First-principles data

[DD-r²SCAN] α-quartz silicon(IV) oxide [P3221, No. 154], boron-for-silicon substitution adjacent to sodium at an interstitial site (B_Si–Na_i), minimum-energy configuration at every charge state (remark: not checked against measurements): transition level above valence band (+1/0) = 2.90 eV, pressure coefficient of the transition level's height above the valence band (+1/0) = -59 meV/GPa, pressure coefficient of the transition level's depth below the conduction band (+1/0) = 188 meV/GPa
[r²SCAN ΔSCF on r²SCAN+rVV10 geometries] clean (10-10) surface of GaN, C atom (bonded to H and 2 C; one of 4 alike) of intact adsorbed MgCp2, areal coverage of 1.01 per square nanometer (remark: its lab check passed, but had no case like this; partly dissociated, with a bond stretched by over 18%): core-level C 1s binding energy (from the vacuum level of the adsorbate-free surface, calibrated to one measured line) = 289.46 eV
[HSE06] Zr_Si substitutional defect near the interface of Hf0.5Zr0.5O2(100) in its orthorhombic phase on amorphous SiO2, 4-coordinated site (all O) in amorphous SiO2, 2.0 Å away from interface 1 (remark: one site in one model): net spin moment (charge state 0) = 0.00 μB, length of the Zr atom's shortest bond, to O (charge state 0) = 1.937 Å, intrinsic atomic orbital (IAO) charge of the Zr atom (charge state 0) = 1.71 e
[r²SCAN+rVV10] initially bare TiN(100), after adsorbing 16.8 S per nm², 0.71 nm² cell (remark: a rebuilt layer, which a real surface needn't reach; the slab may be too thin): mean Bader charge before the modification (lifted surface N bonded to 1 S of the added atoms) = -1.78 e, mean Bader charge after the modification (lifted surface N bonded to 1 S of the added atoms) = -1.35 e, mean length of the intact back bonds to Ti before the modification (lifted surface N bonded to 1 S of the added atoms) = 2.118 Å, mean length of the intact back bonds to Ti after the modification (lifted surface N bonded to 1 S of the added atoms) = 2.013 Å
[r2SCAN] amorphous In-Ga-Zn-O (In:Ga:Zn = 2:3:1), O atom (bonded to 1 In and 2 Ga at 1.85 to 2.11 Å), defect-free quenched configuration #5 (remark: such values missed their lab check; a learned potential made the glass): quadrupole coupling C_Q of ¹⁷O = -2.81 MHz, field-gradient asymmetry η = 0.88
[r2SCAN] TaAs (tantalum monoarsenide) [I41md, No. 109], freestanding 2.93 nm thick membrane with (001) surface orientation, made, 20 atomic planes, asymmetric termination (top: Ta), 300 K, I ∥ in-plane <100> axis of lower conductance, from atomic-sphere weights (remark: magnetic here, unlike the bulk, perhaps spuriously): share of the ballistic conductance (layer 19 from the top, Ta) = 7.3 %, share of the ballistic conductance (layer 20 from the top, As) = 9.1 %
[PBEsol on HSE06 geometries] alpha-aluminum(III) oxide [R-3c, No. 167], fluorine-for-oxygen substitution adjacent to a lanthanum-for-aluminum substitution (F_O–La_Al), charge 0, spin 1/2, about C1 symmetry, nucleus: O with 4 Al at 1.86 to 2.07 Å, 2.03 Å from the atom with the most spin (remark: this charge is never the stable one): isotropic ¹⁷O hyperfine coupling a = -105 MHz, axial ¹⁷O hyperfine coupling b (A∥ = a + 2b) = -7.10 MHz, quadrupole coupling eQVzz/h of ¹⁷O = 2.56 MHz, net spin on the atom (in its Voronoi cell) = 0.071 electrons
[HSE06] rutile GeO2 [P42/mnm], Ga on Ge's site next to Si on Ge's site, in its lowest form at each charge (remark: the supercell may bias an open shell's anisotropy; not checked against measurements): change in formation energy at a hydrostatic volume change of -1.5% (charge 0) = -19 meV, change in formation energy at a hydrostatic volume change of +1.5% (charge 0) = 14 meV, change in formation energy at -2% biaxial strain in the (001) plane (charge 0) = -24 meV, change in formation energy at +2% biaxial strain in the (001) plane (charge 0) = -8 meV, change in formation energy at -1% strain under uniaxial stress along [100] (charge 0) = -2 meV, change in formation energy at +1% strain under uniaxial stress along [100] (charge 0) = 1 meV
[PBE0-D3(BJ)/SMD//B3LYP-D4] the aqueous cleavage of the Ge-Si bond of Ge(OH)-Si at a corner of a ten-atom cage cut from silicon and capped with H, as on a (111) face, with Si elsewhere (a cluster model of SiGe) by OH⁻, 3 further explicit waters, etchant at 1 mol/L, associative path (remark: this method missed its lab check; no saddle was found, so a constrained structure stands in for it): Gibbs energy of the second transition state relative to the separated reactants (Ge-Si breaks, 25 °C) = 80.4 kJ/mol
[HSE06] rutile tin(IV) oxide, bismuth-for-tin substitution (Bi_Sn), minimum-energy configuration at every charge state (remark: the supercell may bias an open shell's anisotropy; not checked against measurements): slope of the formation energy with tensile biaxial strain in the (001) plane (charge 0) = -112 meV/%, slope of the formation energy with tensile strain under uniaxial stress along [100] (charge 0) = -23 meV/%
[HSE06 on r²SCAN geometries] Ge [Fd-3m], interstitial He at the perfect screw dislocation, Burgers vector 1/2⟨110⟩, line along ⟨110⟩, core structure: glide set, reconstructed with a double period, one defect per 16.1 Å of line (remark: not checked against measurements; an electronic state is unsure): most stable charge state (at the core, Fermi level 48% of the way up the gap) = 0.00 e, most stable charge state (in the bulk, Fermi level 48% of the way up the gap) = 0.00 e
[ωB97M-V//PBE0-D3(BJ)] the gas-phase reaction Ru(Me-amd)3 + H2O → Ru(OH)(Me-amd)2 + HMe-amd, Me-amd: N,N'-dimethylacetamidinato (remark: not checked against measurements): Gibbs energy of reaction at 500 K and 1 bar = 63 kJ/mol, Gibbs energy of reaction at 700 K and 1 bar = 47 kJ/mol
[DD-PBE0 on HSE06 geometries] monoclinic hafnium(IV) oxide, lutetium-for-hafnium substitution adjacent to a tantalum-for-hafnium substitution (Lu_Hf–Ta_Hf), charge +1, spin 1/2, about C1 symmetry, nucleus: O with 3 Hf at 2.06 to 2.16 Å, 2.65 Å from the atom with the most spin: isotropic ¹⁷O hyperfine coupling a = -11.6 MHz, axial ¹⁷O hyperfine coupling b (A∥ = a + 2b) = -12.9 MHz, net spin on the atom (in its Voronoi cell) = 0.076 electrons
[r2SCAN] In-Zn-O in the amorphous phase (In:Zn at. ratio 1:1), O atom (bonded to 2 In and 2 Zn; 3.33 Å from the defect) at an O vacancy (charge +2; the missing O was bonded to 2 In and 2 Zn; nearest metals Zn at 2.4 Å, In at 2.5 Å, Zn at 2.7 Å, In at 2.8 Å and Zn at 2.9 Å) (remark: such values missed their lab check; a learned potential made the glass): quadrupole coupling C_Q of ¹⁷O = -2.52 MHz, field-gradient asymmetry η = 0.60
[rev-vdW-DF2] BH2 adsorbed on the (110) face of molybdenum with an existing adlayer of 2.3 acac/nm², 1.75 nm² cell, acac: acetylacetonate (remark: this method missed its lab check on clean surfaces; the layer rearranges into a higher form than its reference, and a lower one may exist; the layer has a lower arrangement that the search missed; the clean surface's cell may differ in width): change in adsorption energy from the clean surface (positive if weaker) = 0.18 eV
[PBE0-D3(BJ) on r²SCAN+rVV10 geometries] a-CaMgSi2O6, reaction Ca-O + NH3 → Ca-NH2 + H-O of one molecule with one Ca-O bond, reacting bond 2.31 Å long, chosen for low transition-state and product energies, attacked atom Ca bonded to 6 O, leaving atom O bonded to 1 Si and 2 Ca, angles 108° and 132° to the bond (remark: not checked against measurements; a learned potential made the glass; other bonds change too; the search is unsure in glasses with a metal): energy of the molecule beside the bond before it reacts (relative to the free gas and the empty glass) = -0.51 eV